{"formula": "Mn-Pt-Co-Ni compound MnPt4Co2Ni2", "sg": "Immm, No. 71", "xc": "GGA-PBEsol", "ΔE_f [eV per atom]": -0.1}
{"formula": "Hg3Zn2Se2Te3", "sg": "Cm", "xc": "Stillinger-Weber (force field)", "remark": "without LO-TO splitting", "highest Γ-point phonon frequency [cm-1]": 305}